transition-state theory on rev-vdW-DF2//r2SCAN+rVV10 run on amorphous SiO2 with 4.1 OH/nm², MoO2Cl2 adsorbed on a full inhibitor layer of benzotriazole (bound by benzotriazole + OH* → C6H4N3* + H2O; 2.1 per nm²), less one molecule per cell,, 1.45 nm² surface unit cell, gas-phase pressure of 10 Pa (remark: not checked against measurements; a better pose may have been missed; one patch of a glass that a learned potential made; the reference layer relaxed to a lower form; the slab has a lower form; with estimated vibrations) finished: log10 of the equilibrium fractional coverage by the intact molecule at 400 °C, ignoring reactions = -8.8
transition-state theory on r2SCAN+rVV10 run on clean W(110), dicarbonyl(methylcyclopentadienyl)(nitrosyl)molybdenum adsorbed on a full inhibitor layer of butanethiol (bound by BuSH → C4H9* + S* + ½ H2; 2.7 per nm²), 1.48 nm² surface unit cell, gas-phase pressure of 10 Pa (remark: not checked against measurements; with estimated vibrations) finished: log10 of the equilibrium fractional coverage by the intact molecule at 250 °C, ignoring reactions = -7.2
transition-state theory on optB88-vdW//r2SCAN+rVV10 run on bare TiN(100), HfCl4 adsorbed on a full inhibitor layer of pyridine (bound by pyridine → C5H4N* + ½ H2; 4.5 per nm²), 1.78 nm² cell, gas at 10 Pa (remark: not checked against measurements; with estimated vibrations) finished: log10 of the equilibrium fractional coverage by the intact molecule at 250 °C, ignoring reactions = -8.5
transition-state theory on r2SCAN+rVV10 run on amorphous Si3N4 with 4.3 NH2 and 4.3 NH per nm², bis(ethylcyclopentadienyl)ruthenium adsorbed on a full inhibitor layer of 2,2,6,6-tetramethyl-3,5-heptanedione (enol) (bound by Hthd + NH2* → C11H19O2* + NH3; 1.7 per nm²), less one molecule per cell,, 1.16 nm² cell, gas at 10 Pa (remark: not checked against measurements; crowded by its periodic images; one patch of a glass that a learned potential made; the reference layer relaxed to a lower form; the slab has a lower form; with estimated vibrations) finished: log10 of the equilibrium fractional coverage by the intact molecule at 250 °C, ignoring reactions = -5.1